Simulation summary

amorphous In-Ga-Zn-O (In:Ga:Zn = 2:1:2), O atom (neighbours Ga at 1.95 Å (which has 4 O), Zn at 2.09 Å (4 O), In at 2.13 Å (5 O), In at 2.28 Å (6 O); 2.47 Å from the defect) at an O vacancy (charge +2; the missing O was bonded to 3 In; nearest metals In at 2.2 Å, In at 2.9 Å, In at 3.0 Å, Zn at 3.1 Å and Ga at 3.6 Å); r²SCAN with a full core hole (remark: such values missed their lab check; a learned potential made the glass); change in oxygen K-edge X-ray absorption onset energy from that of the same atom without the defect -0.24 eV; O K-edge XAS spectral centroid relative to that of the same atom in the absence of the defect -0.12 eV
amorphous In-Ga-Zn oxide (In:Ga:Zn = 1:2:1), O atom (neighbours Ga at 1.85 Å (which has 4 O), Zn at 1.95 Å (4 O), In at 2.09 Å (4 O); 3.35 Å from the defect) at an O vacancy (charge 0; the missing O was bonded to 1 In, 2 Ga and 1 Zn; nearest metals Ga at 1.6 Å, In at 1.6 Å, Zn at 1.9 Å, Ga at 3.2 Å and Ga at 3.2 Å); r²SCAN with half a core hole (remark: such values missed their lab check; a learned potential made the glass; includes a lasting rearrangement of the glass); change in oxygen K-edge X-ray absorption onset energy from that of the same atom without the defect -0.25 eV; O K-edge XAS spectral centroid relative to that of the same atom in the absence of the defect 0.13 eV
a-InGaZnO4 at a low density of 5.53 g/cm³, O atom (neighbours Ga at 1.87 Å (which has 4 O), In at 2.15 Å (5 O), In at 2.19 Å (5 O); 2.86 Å from the defect) at an O vacancy (charge 0; the missing O was bonded to 3 In; nearest metals In at 1.8 Å, In at 2.3 Å, In at 2.3 Å, Ga at 3.6 Å and Zn at 3.6 Å); r²SCAN with half a core hole (remark: such values missed their lab check; a learned potential made the glass); change in oxygen K-edge X-ray absorption onset energy from that of the same atom without the defect -0.70 eV; O K-edge XAS spectral centroid relative to that of the same atom in the absence of the defect -0.08 eV
indium zinc oxide (amorphous, 1 In per 3 Zn), O atom (of a hydroxyl; neighbours Zn at 1.96 Å (which has 4 O), Zn at 2.10 Å (5 O), Zn at 2.13 Å (4 O); H at 0.981 Å; 0.98 Å from the defect) at interstitial H (charge +1; as a hydroxyl; nearest metals Zn at 2.5 Å, Zn at 2.5 Å, Zn at 2.6 Å, Zn at 2.6 Å and Zn at 2.6 Å); r²SCAN with half a core hole (remark: such values missed their lab check; a learned potential made the glass; includes a lasting rearrangement of the glass); change in oxygen K-edge X-ray absorption onset energy from that of the same atom without the defect 2.25 eV; O K-edge XAS spectral centroid relative to that of the same atom in the absence of the defect 1.37 eV
amorphous In-Ga-Zn oxide (In:Ga:Zn = 4:1:1), O atom (neighbours In at 2.03 Å (which has 5 O), In at 2.09 Å (5 O), In at 2.19 Å (6 O); 2.68 Å from the defect) at an O vacancy (charge +2; the missing O was bonded to 3 In and 1 Ga; nearest metals Ga at 2.1 Å, In at 2.5 Å, In at 2.5 Å, In at 2.6 Å and Zn at 2.8 Å); LAK with a full core hole on r²SCAN geometries (remark: such values missed their lab check; a learned potential made the glass); change in oxygen K-edge X-ray absorption onset energy from that of the same atom without the defect -0.63 eV; O K-edge XAS spectral centroid relative to that of the same atom in the absence of the defect -0.18 eV
amorphous In-Ga-Zn-O (In:Ga:Zn = 1:1:4), O atom (neighbours Zn at 2.01 Å (which has 4 O), Zn at 2.02 Å (4 O), Zn at 2.05 Å (4 O), Zn at 2.07 Å (4 O); 1.93 Å from the defect) at an O vacancy (charge +2; the missing O was bonded to 4 Zn; nearest metals Zn at 2.0 Å, Zn at 2.1 Å, Zn at 2.2 Å, Zn at 2.8 Å and Zn at 3.3 Å); r²SCAN with a full core hole (remark: such values missed their lab check; a learned potential made the glass); change in oxygen K-edge X-ray absorption onset energy from that of the same atom without the defect -0.18 eV; O K-edge XAS spectral centroid relative to that of the same atom in the absence of the defect 0.08 eV
amorphous In-Ga-Zn oxide (In:Ga:Zn = 3:1:2), O atom (neighbours Zn at 1.94 Å (which has 3 O), Zn at 1.97 Å (4 O), Zn at 1.99 Å (4 O), Zn at 2.00 Å (4 O); 3.18 Å from the defect) at an O vacancy (charge 0; the missing O was bonded to 1 In, 1 Ga and 2 Zn; nearest metals Ga at 1.8 Å, Zn at 1.9 Å, Zn at 2.4 Å, In at 2.5 Å and In at 3.4 Å); r²SCAN with half a core hole (remark: such values missed their lab check; a learned potential made the glass); change in oxygen K-edge X-ray absorption onset energy from that of the same atom without the defect -0.60 eV; O K-edge XAS spectral centroid relative to that of the same atom in the absence of the defect 0.00 eV
amorphous In-Ga-Zn-O (In:Ga:Zn = 1:3:2), O atom (of a hydroxyl; neighbours Zn at 1.94 Å (which has 4 O), Zn at 1.98 Å (4 O), Zn at 2.16 Å (4 O); H at 0.998 Å; 1.0 Å from the defect) at interstitial H (charge +1; as a hydroxyl; nearest metals Zn at 2.2 Å, Zn at 2.4 Å, Ga at 2.4 Å, Zn at 2.5 Å and Zn at 2.5 Å); r²SCAN with half a core hole (remark: such values missed their lab check; a learned potential made the glass); change in oxygen K-edge X-ray absorption onset energy from that of the same atom without the defect 1.68 eV; O K-edge XAS spectral centroid relative to that of the same atom in the absence of the defect 1.16 eV